{"compound": "N1 Si3 Zr5", "space_group": "P3̄1m, no. 162", "method": "r2SCAN+SOC", "D(E) averaged from about 0.4 eV below to about 0.4 eV above E_F [states/eV per atom]": 0.412}
{"compound": "Ag4 Sn3 Sr2 Zn1", "space_group": "C222, no. 21", "method": "DFT (r2SCAN)", "D(E) averaged from about 0.4 eV below to about 0.4 eV above E_F [states/eV per atom]": 0.423}